Computed values

formula & space group & case & functional & result \\
\hline
willemite-II Si$_3$N$_4$ & - & +2.4% biaxial strain in the (111) plane & GFN1-xTB (tight binding) & energy relative to the unstrained cell 15.80 meV/atom; mean in-plane stress, positive in tension 9.878 GPa \\
GeSb2S4 & R3m & +1% uniaxial strain along [0001] & r2SCAN+rVV10 & energy relative to the unstrained cell 0.189 meV/atom; uniaxial stress, positive in tension 0.261 GPa \\
ordered Ba$_{0.5}$Sr$_{0.5}$RuO$_3$ & #38 & +0.5% uniaxial strain along [001] & MACE-MPA-0 (machine-learned potential) & energy relative to the unstrained cell 0.144 meV/atom; uniaxial stress, positive in tension 0.693 GPa \\
ordered Ba$_{0.5}$Sr$_{0.5}$HfO$_3$ & #123 & +2% biaxial strain in the (001) plane & DFT-PBE & energy relative to the unstrained cell 12.00 meV/atom; mean in-plane stress, positive in tension 6.607 GPa \\
In$_3$BiO$_6$ & #146 & +2% biaxial strain in the (11-20) plane & DFT-PBEsol & energy relative to the unstrained cell 5.830 meV/atom; mean in-plane stress, positive in tension 3.576 GPa \\
AlTi$_5$I$_2$ & #139 & -2% uniaxial strain along [001] & PBE+D3(BJ) & energy relative to the unstrained cell 1.626 meV/atom; uniaxial stress, positive in tension -1.033 GPa \\
LuSi$_2$TaO$_8$ & #82 & +2.4% biaxial strain in the (001) plane, other dimensions held & MACE-MPA-0+D3(BJ) (machine-learned potential) & energy relative to the unstrained cell 20.06 meV/atom; mean in-plane stress, positive in tension 12.95 GPa \\
RuTiSr$_2$O$_6$ & #123 & +2.4% biaxial strain in the (100) plane, other dimensions held & PET-OMat-S (machine-learned potential) & energy relative to the unstrained cell 15.96 meV/atom; mean in-plane stress, positive in tension 8.175 GPa \\
anti-CdCl2-type Cs$_2$O & - & +2% biaxial strain in the (0001) plane & DFT-PBEsol & energy relative to the unstrained cell 2.019 meV/atom; mean in-plane stress, positive in tension 0.504 GPa \\
ordered Ta$_{0.5}$Nb$_{0.5}$AsP & #8 & +1% uniaxial strain along [001] & SevenNet-0 (machine-learned potential) & energy relative to the unstrained cell 0.476 meV/atom; uniaxial stress, positive in tension 0.930 GPa \\
SrGaGeH & P3m1 & -2% biaxial strain in the (10-10) plane & PET-OMat-S+D3(BJ) (machine-learned potential) & energy relative to the unstrained cell 5.328 meV/atom; mean in-plane stress, positive in tension -2.382 GPa \\
TiTa$_3$C$_4$ & #47 & -1.5% uniaxial strain along [010] & PET-MAD-S 1.6 (machine-learned potential) & energy relative to the unstrained cell 5.044 meV/atom; uniaxial stress, positive in tension -9.892 GPa \\
wurtzite InAs & #186 & +3% biaxial strain in the (0001) plane, other dimensions held & DFT-PBE & energy relative to the unstrained cell 17.16 meV/atom; mean in-plane stress, positive in tension 3.125 GPa \\
ordered Zr$_{0.75}$Ti$_{0.25}$O$_2$ & #38 & -1.5% uniaxial strain along [100], other dimensions held & SevenNet-l3i5 (machine-learned potential) & energy relative to the unstrained cell 2.353 meV/atom; uniaxial stress, positive in tension -4.447 GPa \\
SnPb$_5$S$_4$Se$_2$ & #12 & +3% uniaxial strain along [010] & PET-OMAD-S (machine-learned potential) & energy relative to the unstrained cell 3.156 meV/atom; uniaxial stress, positive in tension 1.286 GPa \\
HfZrC2 & R-3m & -0.5% biaxial strain in the (0001) plane & PET-OMAD-S (machine-learned potential) & energy relative to the unstrained cell 0.779 meV/atom; mean in-plane stress, positive in tension -2.048 GPa \\
CrVO3 & R3c & +4.5% shear strain between [1-100] and [11-20] & PET-OMat-S (machine-learned potential) & energy relative to the unstrained cell 5.283 meV/atom; shear stress 3.673 GPa \\
MgZn3O4 & R3m & -0.5% biaxial strain in the (10-10) plane & PET-OMAD-S (machine-learned potential) & energy relative to the unstrained cell 0.348 meV/atom; mean in-plane stress, positive in tension -0.929 GPa \\
TaNbC & P3m1 & -1% uniaxial strain along [1-100] & PET-OMAD-S (machine-learned potential) & energy relative to the unstrained cell 1.214 meV/atom; uniaxial stress, positive in tension -2.660 GPa \\
ordered Mg$_{0.25}$Cd$_{0.25}$Zn$_{0.5}$S & #156 & +3% uniaxial strain along [0001] & MACE-MPA-0 (machine-learned potential) & energy relative to the unstrained cell 5.658 meV/atom; uniaxial stress, positive in tension 2.732 GPa \\
ordered W$_{0.75}$Mo$_{0.25}$Se$_2$ & #25 & -1.5% biaxial strain in the (010) plane & GFN1-xTB (tight binding) & energy relative to the unstrained cell 5.087 meV/atom; mean in-plane stress, positive in tension -2.964 GPa \\
ordered CdSe$_{0.75}$Te$_{0.25}$ & #156 & +1.5% uniaxial strain along [0001] & PET-OMat-S+D3(BJ) (machine-learned potential) & energy relative to the unstrained cell 1.165 meV/atom; uniaxial stress, positive in tension 0.837 GPa \\
V$_2$STe$_2$ & #156 & -3.6% biaxial strain in the (0001) plane & MACE-MPA-0 (machine-learned potential) & energy relative to the unstrained cell 21.88 meV/atom; mean in-plane stress, positive in tension -4.232 GPa \\
MoW$_2$O$_9$ & #65 & -1% uniaxial strain along [010] & DFT-PBE & energy relative to the unstrained cell 1.635 meV/atom; uniaxial stress, positive in tension -3.423 GPa \\